We ran rev-vdW-DF2 on tetragonal LaY4Al5 (P4/mmm) (remark: doubtful: it includes the strain energy of another functional's geometry) and found that its formation enthalpy is -0.4 eV/atom.
When CdSiPAs (I212121) is calculated with r2SCAN, the formation enthalpy is -0.2 eV/atom.
We ran r²SCAN+SOC on tetragonal ordered Zr0.75Ti0.25Rh (P4/mmm) (remark: doubtful: it includes the strain energy of another functional's geometry) and found that its formation enthalpy is -0.8 eV/atom.
When TiMo3 (Fm-3m) is calculated with RPA@PBEsol (remark: doubtful: it includes the strain energy of another functional's geometry), the formation enthalpy is -0.1 eV/atom.